Computed values

Within DFT (r2SCAN), argutite (germania) is found to have a ΔE$_f$ of -1.8 eV/atom. In experiments on it, the formation enthalpy is -138.7 kcal/mol (tetragonal, 298 K).
Within linear response in PBEsol, Mg$_6$Rh$_5$Au (space group Cmmm, no. 65) is found to have a total EPC strength of 0.15.
Within r2SCAN+rVV10, the (01$\bar{1}$2) face of Na$_3$HgBi (space group R3m, no. 160) is found to have an E$_{surf}$ of 0.3 J m⁻².
SrZrO3 (space group Pnma) was studied in G0W0 with spin-orbit coupling, where its theoretical band gap E$_g$ equals 5.9 eV.
Ge$_3$TeSe$_2$ (space group P3m1, no. 156) was studied in r2SCAN with independent particles and HSE06's gap, at long wavelengths, where its zero-frequency birefringence at the independent-particle level equals 0.337 and its zero-frequency IPA refractive index n(0) equals 5.21.
Within DFT (r2SCAN), cobalt(II) chromate (space group Cmcm, no. 63) is found to have an elastic shear modulus of 50 GPa and an elastic modulus (E) of 125 GPa.
Ba$_2$NdSbO$_6$ (space group R$\bar{3}$, no. 148) was studied in DFT (PBEsol), where its ΔE(f → empty bands) in the Hubbard-I limit equals 6.5 eV.
Within r2SCAN+rVV10, La$_3$Sn$_4$ (space group Cmcm, no. 63) is found to have a net magnetization of 0.0 μB per atom.